First-principles data

[r²SCAN on r²SCAN+rVV10 geometries] clean CoSi2(111) surface with Si–Co–Si trilayer termination, C atom (bonded to 2 F and C, and to Si of the surface; one of 2 alike) of intact adsorbed hexafluorobutadiene, coverage 0.91 per nm² (remark: at best metastable, as a reacted form is lower): Bader charge of C (ground state) = 0.71 e, Bader charge of C (with the core hole, counting its charge) = 0.04 e, adsorbate's gain of Bader electrons with the core hole (which overstates the charge transfer) = 0.55
[HSE06 on r²SCAN geometries] Ga-Zn-O in the amorphous phase (Ga:Zn at. ratio 1:1), O atom (bonded to 1 Ga and 3 Zn; 2.70 Å from the defect) at an O vacancy (charge 0; the missing O was bonded to 2 Ga and 2 Zn; nearest metals Ga at 1.4 Å, Ga at 1.6 Å, Zn at 2.3 Å, Zn at 2.8 Å and Zn at 2.9 Å) (remark: such values missed their lab check; a learned potential made the glass): quadrupole coupling C_Q of ¹⁷O = 2.40 MHz